Mg4In4Sn (space group I4/mmm), (001) surface, 8.8 Å film; r²SCAN+SOC; density of states within about 0.2 eV of the Fermi energy: 0.417 states/eV per atom
rhombohedral Ba2MgAu6Al (space group R-3m); EV93; density of states within about 0.2 eV of the Fermi energy: 0.440 states/eV per atom
hexagonal TaWGe (space group P-62m), (10-10) face, thickness t = 12.2 Å; v2-sregTM; density of states within about 0.2 eV of the Fermi energy: 0.537 states/eV per atom
orthorhombic TiIn2 (space group Cmmm), (100) face, thickness t = 8.5 Å; r²SCAN; density of states within about 0.2 eV of the Fermi energy: 0.766 states/eV per atom
fcc RuH, (110) face, thickness t = 7.0 Å; OFR2; density of states within about 0.2 eV of the Fermi energy: 0.879 states/eV per atom
GaAlAsSb (space group Cm), (010) surface, 5.3 Å film; LDA; density of states within about 0.2 eV of the Fermi energy: 0.320 states/eV per atom
tetragonal FeCoNi3 (space group I4mm), (110) face, thickness t = 5.2 Å; HSE06 (remark: doubtful: the cells may be in different spin or electronic states, so their differences needn't come from the stated change); density of states within about 0.2 eV of the Fermi energy: 0.235 states/eV per atom; spin polarisation near the Fermi level: -10.35 %; maximum spin magnetic moment on a single atom: 3.431 μB
monoclinic Y2Pt6Si (space group C2/m), (100) face, thickness t = 9.3 Å; r²SCAN+SOC; density of states within about 0.2 eV of the Fermi energy: 0.491 states/eV per atom
Ba5Mg4Ga (space group P4/mmm), (110) surface, 8.8 Å film; r²SCAN; density of states within about 0.2 eV of the Fermi energy: 1.024 states/eV per atom
hexagonal Ta2CN (space group P-6m2); optB88-vdW; density of states within about 0.2 eV of the Fermi energy: 0.517 states/eV per atom
tetragonal V2Ir3Zn (space group P4/mmm), (110) face, thickness t = 7.9 Å; HSE06; density of states within about 0.2 eV of the Fermi energy: 0.706 states/eV per atom
L12 NbRu3 (space group Pm-3m), (311) surface, 3.5 Å film; r²SCAN; density of states within about 0.2 eV of the Fermi energy: 1.440 states/eV per atom
Ti3VCN3 (space group R3m), (11-20) surface, 5.9 Å film; r²SCAN; density of states within about 0.2 eV of the Fermi energy: 0.556 states/eV per atom
TiCuAl (space group P-6m2), (11-20) surface, 10.5 Å film; r²SCAN+rVV10; density of states within about 0.2 eV of the Fermi energy: 0.890 states/eV per atom
Cu3Au-type PuPd3, (111) face, thickness t = 7.0 Å; PBEsol; density of states within about 0.2 eV of the Fermi energy: 6.035 states/eV per atom
trigonal Ag3ZnAl6 (space group P-3m1), (10-10) face, thickness t = 10.2 Å; vdW-DF2; density of states within about 0.2 eV of the Fermi energy: 0.344 states/eV per atom
trigonal Ga4NP2As (space group P3m1); r²SCAN+D3(BJ)+SOC; density of states within about 0.2 eV of the Fermi energy: 0.048 states/eV per atom
orthorhombic Cu2InSn (space group Pmmn), (001) face, thickness t = 14.3 Å; LDA; density of states within about 0.2 eV of the Fermi energy: 0.384 states/eV per atom
Mn2FeSn (space group F-43m), (110) surface, 4.2 Å film; PBEsol; density of states within about 0.2 eV of the Fermi energy: 0.983 states/eV per atom; spin polarisation near the Fermi level: -29.14 %; maximum spin magnetic moment on a single atom: 3.494 μB
monoclinic Ag3Zn2F8 (space group C2/m), (010) face, thickness t = 9.6 Å; r²SCAN; density of states within about 0.2 eV of the Fermi energy: 0.485 states/eV per atom
Hf2TiC2 (space group C2/m), (001) surface, 5.9 Å film; r²SCAN; density of states within about 0.2 eV of the Fermi energy: 0.455 states/eV per atom
RhPd2Cu5 (space group I4/mmm), (100) surface, 7.6 Å film; PBEsol (remark: doubtful); density of states within about 0.2 eV of the Fermi energy: 0.958 states/eV per atom
CrMn3Te8 (space group R-3m), sheet, 2 layers; LDA; density of states within about 0.2 eV of the Fermi energy: 0.422 states/eV per atom; spin polarisation near the Fermi level: 31.87 %; maximum spin magnetic moment on a single atom: 3.105 μB
rhombohedral V3Mo3Si2 (space group R32); vdW-DF3-opt2; density of states within about 0.2 eV of the Fermi energy: 0.422 states/eV per atom